Simulation summary

## HgTe (mercury telluride) (Pm-3m)
r2SCAN+rVV10, from the optical spectrum results
Drude plasma energy ħω_p: 7.71 eV

## BaBiPo2Te (P21/m), wavelength: 633, thickness: 10
r2SCAN, from the optical spectrum results
Drude plasma energy ħω_p: 5.11 eV

## VWP2 (P6_3/mmc), wavelength: 633, thickness: 10
PBEsol, from the optical spectrum results
Drude plasma energy ħω_p: 4.09 eV

## Sc2Ni2Sn (P4/mbm)
r2SCAN, from the optical spectrum results
Drude plasma energy ħω_p: 4.29 eV

## LiYSe (R-3m)
r2SCAN, from the optical spectrum results
Drude plasma energy ħω_p: 1.43 eV

## MgZnGa (P63mc)
r2SCAN, from the optical spectrum results
Drude plasma energy ħω_p: 7.81 eV

## SrPd (Pm-3m), wavelength: 633, thickness: 10
PBE, from the optical spectrum results
Drude plasma energy ħω_p: 3.30 eV

## CaPdIn4 (Cmcm)
r2SCAN, from the optical spectrum results
Drude plasma energy ħω_p: 5.28 eV

## ScZrTi2Ni2 (Pmc2_1)
r2SCAN, from the optical spectrum results
Drude plasma energy ħω_p: 2.30 eV

## Hf3Te2 (I4/mmm), wavelength: 633, thickness: 10
r2SCAN+D4, from the optical spectrum results
Drude plasma energy ħω_p: 3.03 eV

## KCu2S2 (Pnma)
r2SCAN+rVV10, from the optical spectrum results
Drude plasma energy ħω_p: 2.40 eV

## ScTiPt2 (Fm-3m)
r2SCAN, from the optical spectrum results
Drude plasma energy ħω_p: 5.84 eV